Relaxed structures from a DFT study of a Ga vacancy near the interface of Si3N4 on the polar faces of Al0.25Ga0.75N

They can include metastable forms and reference structures, such as a clean host or a free molecule. Learned potentials proposed many of the starting structures, and made any amorphous part.

A periodic cell (Al40Ga109H42N292Si100, charge +1), relaxed in HSE06:
583
Lattice="11.0371 11.4701 0 -11.9201 11.4701 0 -0.3003 -0.2072 23.7841" pbc="T T T"
H -4.188 10.312 0.019
H 7.282 10.33 0.014
N 0.038 6.631 0.533
N -1.723 12.671 0.471
N 9.756 12.672 0.469
N -0.403 18.1 0.528
N -2.305 4.409 0.676
N -2.748 15.877 0.672
N 0.749 3.523 0.832
N 2.12 8.899 0.842
N -0.917 9.68 0.825
N -7.173 11.077 0.767
N 4.303 11.075 0.767
N -4.93 13.449 0.8
N 6.548 13.452 0.798
N -8.09 14.186 0.828
N 3.39 14.183 0.83
N 0.31 14.991 0.832
N -5.834 16.496 0.76
N 5.649 16.496 0.763
N 1.684 20.37 0.837
N -1.358 21.15 0.822
N -3.173 7.371 0.918
N -6.232 8.04 0.91
N 5.236 8.04 0.904
N -3.618 18.839 0.912
N 3.096 5.805 0.963
N -4.009 10.419 1.005
N 7.467 10.423 1.001
N -10.283 11.886 0.961
N 1.194 11.884 0.956
N 2.662 17.272 0.958
Ga -3.177 13.965 1.237
Ga 8.3 13.971 1.235
Al 0.405 1.681 1.346
Ga -1.339 7.857 1.33
Al -2.228 10.968 1.314
Al 9.248 10.97 1.306
Ga -1.782 19.324 1.319
Ga -0.528 4.873 1.391
Ga -3.645 5.573 1.439
Al 4.76 6.267 1.448
Ga 1.784 7.05 1.371
Al 0.836 10.188 1.42
Ga -5.382 11.743 1.419
Ga 6.09 11.747 1.415
Ga -8.553 12.364 1.427
Ga 2.92 12.363 1.431
Al -0.037 13.147 1.351
Ga -6.235 14.66 1.391
Ga 5.244 14.662 1.394
Ga -0.97 16.337 1.383
Ga -4.09 17.038 1.43
Al 4.325 17.737 1.449
Ga 1.35 18.518 1.357
Al 0.398 21.657 1.412
Ga 2.576 4.093 1.454
Ga -4.49 8.63 1.542
Ga 6.98 8.63 1.522
Ga -7.574 9.328 1.486
Ga 3.896 9.329 1.49
Ga 2.138 15.562 1.451
N -2.253 10.935 3.233
N 9.224 10.935 3.229
N -3.13 13.982 3.249
N 8.347 13.986 3.247
N 0.356 1.759 3.262
N -0.516 4.845 3.306
N -1.378 7.839 3.292
N 0.858 10.073 3.328
N -0.086 13.223 3.268
N -0.958 16.308 3.297
N -1.822 19.305 3.287
N 0.419 21.541 3.326
N 2.572 4.051 3.402
N -3.653 5.545 3.365
N 4.823 6.326 3.37
N 1.729 7.11 3.369
N 6.938 8.61 3.432
N -7.577 9.319 3.412
N 3.893 9.32 3.416
N -5.394 11.672 3.369
N 6.079 11.676 3.364
N -8.424 12.423 3.376
N 3.05 12.423 3.38
N -6.262 14.787 3.352
N 5.219 14.789 3.355
N 2.133 15.521 3.4
N -4.099 17.008 3.354
N 4.387 17.796 3.371
N 1.296 18.577 3.355
N -4.529 8.611 3.451
Ga -1.382 1.248 3.921
Ga -2.277 4.286 3.947
Al 3.037 5.826 3.912
Ga -0.934 9.645 3.927
Ga 7.44 10.43 3.943
Ga -10.233 11.923 3.891
Ga 1.243 11.913 3.909
Ga -1.824 12.709 3.936
Ga -4.924 13.48 3.92
Ga 6.555 13.481 3.922
Ga -2.719 15.751 3.939
Al 2.604 17.293 3.908
Ga -3.607 18.804 3.945
Ga -1.376 21.113 3.899
Ga 0.8 3.521 3.96
Ga -0.036 6.606 3.989
Ga -3.148 7.339 3.974
Al -6.26 8.075 4.009
Al 5.208 8.075 4.005
Al 2.135 8.851 3.993
Ga -4.025 10.432 3.966
Ga -7.134 11.14 4.029
Ga 4.34 11.141 4.029
Ga -8.019 14.223 3.982
Ga 3.462 14.221 3.983
Ga 0.362 14.984 3.955
Al -5.838 16.52 3.965
Al 5.648 16.523 3.97
Ga -0.466 18.065 3.962
Al 1.705 20.315 3.975
N 2.995 5.838 5.844
N 2.562 17.306 5.841
N -1.379 1.227 5.876
N 0.772 3.538 5.919
N -2.227 4.293 5.9
N -0.034 6.553 5.941
N -3.143 7.355 5.912
N -6.284 8.124 5.89
N 5.186 8.124 5.888
N -9.307 8.838 5.876
N 2.161 8.847 5.896
N -0.945 9.647 5.88
N 7.412 10.445 5.897
N -4.057 10.451 5.919
N -10.228 11.933 5.87
N 1.252 11.926 5.886
N -1.824 12.693 5.891
N -4.934 13.424 5.896
N 6.549 13.421 5.9
N -8.029 14.215 5.927
N 3.456 14.215 5.927
N 0.336 15.006 5.913
N -2.669 15.767 5.894
N -5.82 16.506 5.852
N 5.668 16.507 5.857
N -0.46 18.013 5.912
N -3.607 18.821 5.881
N -1.386 21.109 5.88
N -7.114 11.124 5.984
N 4.367 11.125 5.983
Ga -1.816 19.314 6.431
Ga 0.384 1.733 6.548
Ga -2.716 2.494 6.508
Ga 2.567 4.048 6.516
Al -0.497 4.798 6.52
Ga -3.604 5.554 6.494
Ga -6.701 6.314 6.508
Ga 4.768 6.314 6.507
Al 1.719 7.089 6.486
Ga -1.366 7.87 6.53
Ga -4.5 8.64 6.5
Ga 6.966 8.64 6.486
Al -7.58 9.358 6.516
Al 3.888 9.361 6.517
Ga -10.637 10.138 6.474
Ga 0.829 10.142 6.543
Ga -2.269 10.912 6.539
Ga 9.203 10.913 6.47
Al -5.373 11.679 6.526
Al 6.103 11.677 6.525
Ga -0.057 13.2 6.549
Ga -3.16 13.962 6.505
Ga -6.255 14.722 6.525
Ga 5.228 14.723 6.528
Ga 2.13 15.514 6.512
Al -0.935 16.26 6.507
Ga -4.055 17.017 6.48
Al 1.288 18.555 6.473
Ga -8.469 12.431 6.555
Ga 3.009 12.43 6.558
N -1.895 19.083 8.335
N -0.488 4.785 8.419
N -3.65 5.549 8.432
N 1.724 7.09 8.378
N -4.529 8.623 8.446
N 6.929 8.622 8.441
N -7.545 9.321 8.412
N 3.915 9.326 8.411
N -10.391 10.247 8.418
N 9.029 11.067 8.395
N -5.383 11.683 8.433
N 6.084 11.681 8.437
N -3.164 13.967 8.45
N -0.923 16.239 8.409
N -4.112 16.999 8.421
N 1.295 18.559 8.373
N 0.415 1.696 8.531
N -2.72 2.498 8.457
N 2.608 4.003 8.48
N -6.647 6.309 8.471
N 4.821 6.309 8.47
N -1.373 7.907 8.473
N 0.843 10.186 8.517
N -2.268 10.911 8.492
N -8.494 12.471 8.525
N 2.978 12.468 8.523
N -0.025 13.162 8.522
N -6.293 14.745 8.486
N 5.192 14.748 8.489
N 2.172 15.472 8.477
Ga -2.279 4.314 9.03
Al -5.368 5.027 9.05
Ga -0.04 6.601 9.024
Ga -3.162 7.356 9.015
Al -6.243 8.08 9.028
Al 5.202 8.082 9.025
Ga -2.723 15.771 9.02
Al -5.83 16.489 9.048
Ga -0.432 18.025 9.028
Ga -3.681 18.799 9.017
Ga -1.374 1.263 9.143
Ga 0.843 3.522 9.134
Ga 3.015 5.812 9.088
Ga -9.289 8.818 9.138
Ga 2.146 8.852 9.107
Ga -4.051 10.405 9.083
Ga 7.373 10.386 9.121
Ga -7.162 11.13 9.063
Ga 4.295 11.129 9.065
Ga -1.833 12.7 9.104
Ga -4.94 13.464 9.088
Ga 6.537 13.465 9.092
Al -8.021 14.231 9.101
Al 3.458 14.222 9.1
Ga 0.41 14.967 9.126
Ga 2.596 17.27 9.088
Ga -0.921 9.69 9.188
Al 1.273 11.916 9.164
Al -10.195 11.967 9.198
N -5.35 4.998 10.944
N -0.018 6.637 10.948
N -3.135 7.378 10.923
N -6.265 8.082 10.915
N 5.211 8.084 10.914
N -2.721 15.79 10.945
N -5.791 16.472 10.943
N -0.453 18.125 10.94
N -3.578 18.864 10.912
N -2.283 4.31 10.954
N 2.964 5.839 11.036
N -4.048 10.41 11.047
N -7.211 11.046 11.005
N 4.263 11.044 11.007
N -1.852 12.766 11.048
N -8.017 14.235 11.001
N 3.46 14.234 11
N 2.522 17.316 11.036
N -1.413 1.285 11.074
N 0.818 3.489 11.132
N -9.303 8.817 11.097
N 2.175 8.803 11.075
N 7.437 10.414 11.073
N -10.243 11.912 11.102
N 1.243 11.92 11.087
N 6.595 13.449 11.063
N -4.881 13.453 11.059
N 0.38 14.97 11.123
N -0.923 9.752 11.208
Ga -0.51 4.864 11.531
Ga -0.949 16.333 11.525
Al -2.7 2.585 11.586
Ga -3.618 5.62 11.585
Ga -6.692 6.27 11.56
Ga 4.78 6.269 11.56
Ga -1.38 7.897 11.603
Ga -4.491 8.594 11.565
Ga 6.974 8.597 11.576
Al -7.538 9.264 11.61
Al 3.921 9.261 11.603
Ga -5.45 11.639 11.595
Ga 6.011 11.644 11.604
Al -0.089 13.177 11.644
Al -3.131 14.05 11.573
Ga -6.249 14.697 11.632
Ga 5.224 14.699 11.63
Ga -4.059 17.087 11.58
Ga -1.827 19.35 11.576
Al 0.352 1.706 11.67
Al 1.667 7.07 11.677
Ga -8.436 12.44 11.706
Ga 3.027 12.436 11.706
Al 1.236 18.548 11.688
N -1.366 21.253 11.712
Ga 2.604 4.057 11.786
Ga -2.347 11.027 11.753
Ga 2.165 15.527 11.783
Ga 0.939 10.114 11.867
Ga 9.081 11.077 11.882
Ga -10.471 10.141 11.98
H 0.237 1.498 13.244
H -0.204 12.983 13.222
H -8.244 12.581 13.287
H 3.261 12.594 13.287
N -2.543 2.948 13.391
N -5.823 11.502 13.428
N 5.655 11.515 13.437
N -2.972 14.422 13.379
N -1.115 16.677 13.448
N -0.682 5.197 13.456
N -3.401 5.769 13.498
N -6.467 6.105 13.456
N 5.013 6.101 13.455
N 1.388 7.155 13.548
N -1.489 7.811 13.495
N -4.498 8.277 13.451
N 6.971 8.273 13.453
N -3.833 17.245 13.489
N -1.934 19.274 13.478
N -7.411 8.685 13.56
N 4.052 8.687 13.553
N 0.95 18.647 13.553
N 2.949 4.28 13.66
N -6.348 14.609 13.733
N 5.125 14.615 13.732
N 2.506 15.757 13.658
N 1.569 9.832 13.813
N -2.897 11.478 13.803
H -0.019 4.532 13.882
Si -2.326 4.569 13.934
H 4.257 9.618 13.948
N -9.849 9.85 13.862
N 8.567 11.495 13.85
H -5.378 14.865 13.946
H 6.095 14.87 13.945
Si -2.76 16.039 13.928
H -0.453 16.01 13.877
Si -3.083 7.412 14.01
Si -5.983 7.611 14.046
Si 5.48 7.612 14.046
H -7.205 9.618 13.951
Si -3.536 18.885 14.01
Si -0.217 6.839 14.117
Si -0.65 18.315 14.119
Si -7.371 16.122 14.22
Si 4.106 16.127 14.218
H 0.453 2.649 14.316
Si 2.376 8.347 14.316
H 0.012 14.123 14.306
Si 1.962 19.816 14.335
H -2.157 10.987 14.355
H 9.31 11.003 14.401
Si -4.518 11.197 14.489
Si 6.94 11.218 14.516
Si -6.298 12.829 14.467
Si 5.154 12.84 14.467
Si -3.071 13.201 14.564
Si 8.386 13.223 14.598
N 0.556 3.393 15.014
N 0.114 14.868 15.003
Si 2.175 3.911 15.129
Si -10.564 10.614 15.14
Si 0.896 10.607 15.11
Si 1.733 15.381 15.126
N -4.648 12.865 15.152
N 6.807 12.881 15.174
N -10.388 12.285 15.392
N 1.083 12.28 15.378
N -0.807 10.656 15.531
N -1.235 22.127 15.538
N -2.275 4.315 15.6
N -2.709 15.795 15.592
N -3.015 7.858 15.714
N -8.545 14.222 15.709
N 2.929 14.218 15.704
N -3.458 19.338 15.71
N -1.376 1.845 15.778
N -5.787 7.658 15.756
N 5.684 7.661 15.755
N -4.889 10.185 15.788
N 6.577 10.188 15.795
N -7.253 11.954 15.774
N 4.212 11.95 15.776
N -1.815 13.315 15.763
N -0.39 6.79 15.868
N -7.22 16.315 15.949
N 4.254 16.313 15.949
N -0.833 18.268 15.864
Si -0.857 3.466 16.033
N -8.666 8.045 16.019
N 2.805 8.051 16.005
Si -1.299 14.934 16.024
Si -0.093 0.816 16.146
Si -0.538 12.281 16.137
Si 2.578 12.659 16.146
H -2.449 5.099 16.212
Si -8.888 12.663 16.15
H -2.875 16.581 16.204
N 1.944 5.259 16.255
Si -4.442 8.596 16.293
Si 7.028 8.598 16.293
N 1.5 16.732 16.251
Si 4.367 7.937 16.749
N 1.28 10.025 16.747
Si -1.675 7.584 16.751
Si -7.099 7.934 16.756
N -10.191 10.026 16.768
Si -6.206 10.874 16.781
Si 5.259 10.875 16.787
Si -7.385 14.825 16.847
Si 4.087 14.823 16.846
Si -2.119 19.061 16.751
H -5.502 13.539 16.932
H 5.968 13.537 16.933
Si 0.489 5.756 17.009
Si 0.046 17.227 17.007
Si 3.436 5.403 17.058
Si 2.992 16.874 17.058
Si -0.37 10.202 17.15
Si -0.807 21.676 17.162
Si 2.503 9.165 17.448
N -7.234 9.582 17.38
N 4.235 9.582 17.38
N -0.411 4.221 17.473
Si -8.964 9.164 17.459
N -0.854 15.691 17.466
N -6.23 13.841 17.583
N 5.24 13.838 17.585
H -4.669 6.055 17.698
H -5.111 17.527 17.695
N -1.182 8.918 17.789
N -9.325 12.837 17.792
N 2.14 12.838 17.788
N -1.626 20.391 17.791
N -0.145 0.321 17.866
N -2.079 6.434 17.944
N -0.589 11.788 17.859
N -2.521 17.907 17.94
N 4.049 6.712 17.953
N -4.399 8.776 18.007
N 7.078 8.776 18.006
N -5.077 11.599 18.034
N 6.396 11.599 18.036
N 3.613 18.178 17.956
N 3.495 4.016 18.063
N 3.046 15.485 18.06
H -9.877 12.098 18.197
H 1.577 12.104 18.189
N 0.601 6.753 18.441
N 0.16 18.225 18.438
H -3.176 13.62 18.527
H 8.291 13.624 18.553
Si -3.991 17.469 18.65
Si -3.549 5.998 18.653
Si -4.113 10.368 18.732
Si 7.363 10.369 18.733
Si -9.246 14.211 18.8
Si 2.229 14.208 18.798
Si -1.418 3.898 18.91
Si -1.859 15.367 18.906
N -1.829 2.217 18.981
Si -6.017 12.758 19.012
Si 5.455 12.759 19.014
N -2.268 13.686 18.976
N -3.124 4.436 19.202
Si -0.912 6.52 19.23
N -9.366 8.847 19.191
N 2.106 8.85 19.184
N -3.564 15.907 19.199
Si -1.353 17.99 19.227
Si -1.117 0.692 19.28
Si -1.557 12.16 19.276
N -2.504 10.678 19.353
N 8.973 10.679 19.354
Si -1.373 9.303 19.489
Si -1.817 20.774 19.492
Si -4.978 8.131 19.57
Si 6.498 8.13 19.569
Si 4.27 6.285 19.673
Si 3.831 17.754 19.676
N 1.301 3.038 19.827
Si 1.6 7.271 19.789
N -6.941 11.412 19.811
N 4.536 11.409 19.811
N 0.859 14.506 19.828
Si 1.16 18.739 19.789
N -0.547 4.986 19.935
N -0.987 16.456 19.93
N -8.105 13.771 19.98
N 3.377 13.768 19.974
N -6.499 16.383 20.029
N 4.98 16.381 20.031
N 2.561 5.867 20.127
N -3.983 6.866 20.102
N -6.585 7.932 20.122
N 4.892 7.931 20.12
N 2.119 17.335 20.126
N -4.425 18.337 20.099
N -1.585 7.78 20.171
N -4.84 9.759 20.17
N 6.637 9.758 20.17
N -5.523 13.962 20.226
N 5.956 13.96 20.228
N -2.026 19.249 20.169
Si -4.375 4.061 20.297
Si -4.817 15.532 20.293
N -0.028 9.895 20.438
Si -9.761 10.067 20.426
Si 1.716 10.068 20.422
N -9.782 11.794 20.358
N 1.695 11.794 20.357
N -0.469 21.364 20.438
Si 1.126 4.665 20.469
Si 0.685 16.133 20.468
Si -7.026 14.844 20.612
Si 4.452 14.841 20.613
Si -6.695 9.746 20.652
Si 4.781 9.745 20.651
Si -8.149 12.208 20.653
Si 3.328 12.206 20.652
Si 1.128 1.604 20.905
Si 0.686 13.073 20.905
N -0.49 0.939 20.998
H -0.385 10.707 20.954
N -0.932 12.409 20.997
H -0.825 22.178 20.953
Si -2.79 7.378 21.321
Si -3.232 18.847 21.318
H -0.295 19.694 21.348
N 0.694 7.367 21.401
H 0.147 8.226 21.351
N 0.252 18.835 21.399
N -8.339 9.893 21.519
N 3.138 9.892 21.517
Si -4.217 10.095 21.768
Si 7.26 10.093 21.767
N -4.134 4.328 22.035
N -3.547 11.749 22.017
N 7.931 11.748 22.018
N -4.576 15.798 22.032
N 0.772 4.832 22.183
N -1.937 6.032 22.213
N -3.282 8.745 22.178
N 8.198 8.744 22.176
N 0.33 16.3 22.181
N -2.379 17.501 22.21
N -5.948 10.154 22.254
N 5.53 10.152 22.254
H -4.354 12.3 22.326
H 7.124 12.3 22.324
N -7.855 12.414 22.331
N 3.624 12.413 22.33
N -7.415 15.118 22.267
N 4.064 15.114 22.268
Si -1.669 1.257 22.373
N 1.665 2.299 22.395
N -1.373 3.036 22.381
H -6.026 6.14 22.396
H 5.46 6.143 22.393
Si -2.11 12.725 22.374
N 1.225 13.768 22.394
N -1.813 14.505 22.38
Si -0.171 6.241 22.492
Si -0.613 17.708 22.487
Si -2.524 4.408 22.686
Si -2.965 15.875 22.683
Si -7.427 10.832 22.802
Si 4.049 10.83 22.801
Si -6.161 16.223 22.788
Si 5.318 16.221 22.791
Si 0.365 3.352 22.892
Si -8.501 13.886 22.891
Si 2.978 13.883 22.893
Si -0.075 14.819 22.892
H 1.887 8.679 23.606
H -1.266 9.455 23.587
H 1.454 20.155 23.602
H -1.707 20.926 23.584
H -3.528 7.328 23.693
H -6.499 7.882 23.675
H 4.958 7.881 23.669
H -3.97 18.793 23.686
